[PBE0-D3(BJ)/SMD//B3LYP-D4] the aqueous cleavage of the Si-N bond of Si(OH)3-NHSiH3 (a cluster model of silicon nitride) by F⁻, 2 further explicit waters, etchant at 1 mol/L, associative path (remark: this method missed its lab check): ΔGRC relative to isolated reactants (T = 25 °C) = -3.8 kJ mol⁻¹, ΔG_TS1 relative to the sum of the isolated reactants (Si–F bond making, T = 25 °C) = 20.9 kJ mol⁻¹, free energy of intermediate 1 (adduct) at 25 °C with respect to the separated reactants = 16.1 kJ mol⁻¹, free energy of the hydrogen-transfer transition state TS2 with respect to the isolated reactants at 25 °C = 46.4 kJ mol⁻¹, Gibbs energy ΔG of the 2nd intermediate (addition complex) relative to the infinitely separated reactants at 25 °C = 50.2 kJ mol⁻¹, G_rel of the 3rd intermediate (adduct, T = 25 °C, zero at isolated reactants) = 38.3 kJ mol⁻¹
[r2SCAN] self-trapped holes (a peroxide at charge +2) in amorphous In-Ga oxide (In:Ga = 1:5), EF at the conduction band minimum, pristine-film reference, on atoms within a few Å of an O site with states at the VBM (original first shell: 2 Ga at 1.85 and 1.90 Å, 1 In at 2.23 Å) (remark: a learned potential made the glass; not checked against measurements, and a related check on crystals missed; one site in one model): E_form, charge state +2 = 4.01 eV